Q: What does r2SCAN with spin-orbit coupling give for GaIn2AsTe3 (space group Pmm2)?
A: The Rashba spin-orbit coupling strength at the top of the valence band in r2SCAN is 3.09 eV Å and the valley splitting at the valence band maximum (r2SCAN) is 0.000 meV.

Q: What does r2SCAN with spin-orbit coupling give for NaPb2SbS4 (space group Fmm2)?
A: The Rashba spin-orbit coupling strength at the top of the valence band in r2SCAN is 1.43 eV Å and the valley splitting at the valence band maximum (r2SCAN) is 0.000 meV.